DFT results

According to r2SCAN+D3(BJ), a substitutional I impurity at the Te site (I_Te) (site 2 of 2) in Hf4TaS6Te4 (P-3m1) (1/16 substitution) has a near-Fermi-level density of states (DOS, window half-width ≈ 0.4 eV) of 0.340 states/eV per atom.

At the r2SCAN meta-GGA level, a (110) slab of sinoite (disilicon dinitride oxide) (4.7 Å thick film) shows a VBM depth below vacuum of 6.99 eV.

At the HSE06@PBE level, B1 barium oxide shows a calculated band gap of 3.63 eV. In the lab, BaO (Fm-3m) shows a band gap of 4.2 eV (single crystal).

According to PET-MAD-S 1.6 (machine-learned potential), a (010) slab of InGaAlP3 (indium gallium aluminum phosphide) (Imm2) (6.0 Å thick film) has a specific surface energy of 0.91 J/m².

According to DFT-LDA, CrMo3C2N2(11-20) (P-3m1) (5.7 Å thick film) (remark: doubtful) has a near-Fermi-level density of states (DOS, window half-width ≈ 0.2 eV) of 0.692 states/eV per atom.

According to vdW-DF, a neutral Li interstitial in zinc-blende ScN (F-43m) (32-atom cell) has a largest local magnetic moment (spin contribution) of 0.065 Bohr magnetons.

At the r2SCAN meta-GGA level, a neutral interstitial C atom (C_i) in Ca4In2N (calcium indium nitride) (I4_1/amd) (calculated in a cell of 28 atoms) shows a near-Fermi-level density of states (DOS, window half-width ≈ 0.4 eV) of 0.331 states/eV per atom.

According to PBE0, the (100) surface of ScPO4 (I-4) (5.7 Å film) has a conduction band minimum below the vacuum level of 2.02 eV.